compound; symmetry; case; method; net spin on the atom (in its Voronoi cell) [electrons]; net s spin on the atom (in its PAW sphere) [electrons]; net p spin on the atom (in its PAW sphere) [electrons]
diamond cubic Si; Fd-3m; Al on Si's site next to interstitial C, charge 0, spin 1/2, about C2v symmetry, nucleus: Si with 4 Si at 2.34 to 2.36 Å, 5.26 Å from the atom with the most spin, mean of 4 alike; DFT-HSE06; 0.012; 0.001; 0.004